[r2SCAN] MgZnAl (P-62m): resistivity from phonons at 300 K (in the basal plane) = 8.784 μΩ cm, resistivity from phonons at 300 K (along c) = 7.152 μΩ cm, electron-phonon coupling constant λ = 0.354, electrons' mean free path at 300 K = 14.48 nm